| formula | space group | case | functional | result |
|---|---|---|---|---|
| Mn2Co3Al | Cmmm | (010) surface, 5.9 Å film | optB88-vdW | computed VBM–CBM gap 0.0 eV |
| VAu3(001) surface | P4/nmm | thickness t = 13.3 Å | r2SCAN meta-GGA | electronic density of states near the Fermi level (within about 0.2 eV) 0.696 states/eV per atom |